We ran ωB97M-V//r²SCAN+rVV10 on the etch step (*O)Si(CH3)3 + HF(g) + NH3(g) → (*O)SiF(CH3)2 + CH4(g) + NH3(g) (HF replacing CH3, with NH3 as the proton's relay) on tetragonal α-cristobalite SiO2(101) slab covered by 2.4 OSi(CH3)3 and 2.4 OH per nm² (1.63 nm² cell) (remark: not checked against measurements; a proton is already shared or passed in the adsorbed state) and found that its co-adsorption energy of both molecules before reaction (negative if bound) is -1.35 eV. We ran PBEsol ΔSCF on r²SCAN+rVV10 geometries on a C atom (bonded to 2 C and O) of intact adsorbed hexafluoroacetylacetone (enol) on a-HfO2 (6.7 F/nm²) (coverage 0.84 per nm²) (remark: not checked against measurements; one small patch, and a learned potential made the glass; the surface is metastable, as it has a lower form; a bond of the surface opens) and found that its core-level C 1s binding-energy shift (relative to C bonded to O and 2 C in gaseous Hhfac, 1.23, 1.43 and 1.54 Å from its heavy neighbours) is -1.66 eV. We ran DD-PBE0 on HSE06 geometries on the (Ge_Zr–N_O) defect complex in baddeleyite (ZrO2) (charge 0, spin 1/2, on the O site with 3 Zr at a mean 2.09 Å, about C1 symmetry, nucleus: Ge with 5 O at 1.86 to 2.07 Å and 1 N at 1.93 Å, part of the defect, 1.93 Å from the atom with the most spin) (remark: this charge is never the stable one; the isotropic part lacks core polarization) and found that its isotropic ⁷³Ge hyperfine coupling a is 23.4 MHz and its axial ⁷³Ge hyperfine coupling b (A∥ = a + 2b) is 0.46 MHz. We ran harmonic transition-state theory on optB88-vdW//rev-vdW-DF2 on the reaction Ti(N(CH3)2)4* → Ti(N(CH3)2)3* + N(CH3)2* on Si-terminated C54-TiSi2(111) precovered with 8.8 Si per nm² (1.82 nm² cell) (remark: the same calculation in rev-vdW-DF2 missed its lab check on clean surfaces' barriers; the surface itself rearranges; the barrier may be far too high, as the path may not begin at the reactant's lowest pose; the search may have missed a lower arrangement of the layer) and found that its log10 of the backward rate constant in s⁻¹ (300 °C, per site at unit coverages) is 5.3. We ran DFT (r2SCAN) on cleavage fracture on a (0001) plane decorated with Fe_Ru substitutional defects in Ru (P63/mmc, No. 194) (3.95 Fe per nm² or 1 per 4 primitive cells of the plane, neutral cell, cut between atomic planes 2.13 Å apart) (remark: this method missed its lab check) and found that its change in the relaxed work of separation per Fe atom (its segregation energy from the crystal to the new surface, negative if it embrittles) is -0.46 eV and its relative change in the relaxed work of separation (from the pure crystal's) is -5.1 %. When an ordered monolayer of the phosphonic acid C8H19O3P (R-PO(OH)2 → RPO3H* + ½ H2, R = octyl) on clean Rh(111) single-crystal surface is calculated with rev-vdW-DF2 (remark: this kind of calculation missed its lab check), the packing density with the lowest energy per molecule (out of 3.22, 4.02 and 4.6) is 4.02 molecules/nm². When a 3-layer stack of α-In2Se3 (fourfold side down) in AbBcA CaAbC BcCaB stacking (sites lettered from the bottom, anions in capitals) is calculated with rev-vdW-DF2 with spin-orbit coupling (remark: not checked against measurements; rough, as the gap is nearly or fully closed), the share of the conduction band minimum on layer 2 from the bottom is 2 % and the share of the conduction band minimum on layer 3 from the bottom is 74 %. We ran LAK on r²SCAN geometries on an O atom (bonded to 1 In and 2 Ga; 2.16 Å from the defect) at interstitial H (charge -1; as H on metal; nearest metals Ga at 1.5 Å, Ga at 2.2 Å, Ga at 2.6 Å, Ga at 3.2 Å and Ga at 3.3 Å) in amorphous In-Ga oxide (In:Ga = 1:5) (remark: such values missed their lab check; a learned potential made the glass; usually not the lowest form at this charge) and found that its quadrupole coupling C_Q of ¹⁷O is 5.57 MHz.